Computed values

| Compound | Space group | Case | Theory | Result |
|---|---|---|---|---|
| MnCoPt₂ | Pmmm | ε_[100] = -2.4%, uniaxial | GGA-PBEsol | density of states N(E) averaged over approximately EF ± 0.4 eV 1.000 states/eV per atom; largest single-site spin moment (m_max) 3.273 μB; strain-induced change in total energy 8.921 meV atom⁻¹; uniaxial normal stress (compression negative) -9.194 GPa |
| Ti₃WSi₈ | Amm2 | - | r2SCAN+D3(BJ)-ATM | density of states N(E) averaged over approximately EF ± 0.4 eV 0.377 states/eV per atom |